We ran DFT (r2SCAN) on RuCoNi in C2/m (-1.5% [010] uniaxial strain) and found that its a-axis lattice constant is 9.349 Å, its b is 2.591 Å, its c-axis lattice parameter is 6.038 Å, its density ρ is 10.30 g/cm3, its mean nearest-neighbour distance is 2.478 Å and its min. Ru–1NN distance is 2.556 Å.
When ZrTeSe₄ in Cmmm (P = 1.5 GPa) is calculated with DFT-PBEsol, the a-axis lattice constant is 9.010 Å, the b is 9.072 Å, the c-axis lattice parameter is 3.928 Å, the density ρ is 5.530 g/cm3, the mean nearest-neighbour distance is 2.650 Å and the mean distance d_avg of the 6 nearest atoms from the Zr site is 2.634 Å.
When Li₂MgCr₃O₈ in R3̄m is calculated with PBE+U, the a-axis lattice constant is 5.856 Å and the c-axis lattice parameter is 14.69 Å.
We ran DFT-PBE on CdZnGe₂O₆ in R3 and found that its a-axis lattice constant is 5.132 Å, its c-axis lattice parameter is 14.74 Å, its density ρ is 6.211 g/cm3 and its mean nearest-neighbour distance is 1.951 Å.
We ran rev-vdW-DF2 on CuGe₂SnO₅ in P3m1 and found that its a-axis lattice constant is 3.173 Å, its c-axis lattice parameter is 15.23 Å, its density ρ is 5.096 g/cm3 and its mean nearest-neighbour distance is 2.021 Å.
We ran DFT-PBEsol on TaNb₄P₅ in P6̄m2 ((0001)-plane biaxial strain: -2%) and found that its a-axis lattice constant is 3.222 Å, its c-axis lattice parameter is 16.88 Å, its density ρ is 7.742 g/cm3, its mean nearest-neighbour distance is 2.511 Å, its min. Nb–1NN distance is 2.509 Å and its longest Nb–X distance (X = first-shell neighbor) is 2.512 Å.
When Cr₄AlN₃ in P6₃/mmc is calculated with DFT-PBEsol, the a-axis lattice constant is 2.837 Å, the c-axis lattice parameter is 22.17 Å, the density ρ is 5.955 g/cm3 and the mean nearest-neighbour distance is 2.061 Å.
We ran DFT-PBE on GeSi₃C₃Sn in P3m1 (-0.8% [112̄0] uniaxial strain) and found that its a-axis lattice constant is 3.402 Å, its c-axis lattice parameter is 11.42 Å, its density ρ is 4.545 g/cm3, its mean nearest-neighbour distance is 1.967 Å, its min. Sn–1NN distance is 2.129 Å and its longest Sn–X distance (X = first-shell neighbor) is 2.131 Å.
When SnPb2Ge3 in I-4m2 is calculated with DFT-PBEsol, the a-axis lattice constant is 4.414 Å, the c-axis lattice parameter is 18.82 Å, the density ρ is 6.802 g/cm3, the mean nearest-neighbour distance is 2.697 Å, the min. Ge–1NN distance is 2.670 Å and the longest Ge–X distance (X = first-shell neighbor) is 2.728 Å.
When InGa₃N₂As₂ in Pm is calculated with DFT-PBE, the a-axis lattice constant is 6.169 Å, the b is 3.708 Å, the c-axis lattice parameter is 6.461 Å, the density ρ is 5.639 g/cm3, the mean nearest-neighbour distance is 2.125 Å and the angle β between the conventional lattice vectors a and c is 90.03 deg.
When Pb₂HfZrO₆ in R3m (P = 3 GPa) is calculated with DFT-PBE, the a-axis lattice constant is 5.869 Å, the c-axis lattice parameter is 14.58 Å, the density ρ is 8.938 g/cm3, the mean nearest-neighbour distance is 2.120 Å, the min. Zr–1NN distance is 2.040 Å and the longest Zr–X distance (X = first-shell neighbor) is 2.174 Å.
We ran r2SCAN+rVV10 on PbSi₄C₃Ge₂ in R3m and found that its a-axis lattice constant is 3.157 Å, its c-axis lattice parameter is 52.62 Å, its density ρ is 5.492 g/cm3, its mean nearest-neighbour distance is 2.092 Å, its min. Pb–1NN distance is 2.398 Å and its longest Pb–X distance (X = first-shell neighbor) is 2.398 Å.
When VCuO₂ in P6₃/mmc (P = 3 GPa) is calculated with DFT-PBE, the a-axis lattice constant is 2.931 Å, the c-axis lattice parameter is 11.81 Å, the density ρ is 5.540 g/cm3 and the mean nearest-neighbour distance is 1.900 Å.
We ran DFT-PBE on Ta₂O₅ in Pmm2 ((001)-plane biaxial strain: -1%) and found that its a-axis lattice constant is 3.827 Å, its b is 7.342 Å, its c-axis lattice parameter is 6.272 Å, its density ρ is 8.326 g/cm3, its mean nearest-neighbour distance is 1.938 Å and its min. O–1NN distance is 1.925 Å. Experiment gives unstrained Ta2O5 (orthorhombic) a density of 8 g/cm³.
We ran DFT-PBE on 2H-ZnS ((0001)-plane biaxial strain: -2.4%) and found that its a-axis lattice constant is 3.754 Å, its c-axis lattice parameter is 6.396 Å, its density ρ is 4.145 g/cm3, its mean nearest-neighbour distance is 2.327 Å, its min. Zn–1NN distance is 2.327 Å and its longest Zn–X distance (X = first-shell neighbor) is 2.350 Å. Experiment gives unstrained ZnS (hexagonal, P63mc) a = 3.814, c = 6.258 Å. Experiment gives unstrained ZnS (wurtzite 2H, P63mc) a density of 4.09 g/cm³ (X-ray density).
When InGa2Al2As5 in Cm (+2% biaxial strain in the (001) plane) is calculated with DFT (r2SCAN), the a-axis lattice constant is 13.75 Å, the b is 4.150 Å, the c-axis lattice parameter is 9.964 Å, the density ρ is 4.642 g/cm3, the mean nearest-neighbour distance is 2.485 Å and the min. Ga–1NN distance is 2.458 Å.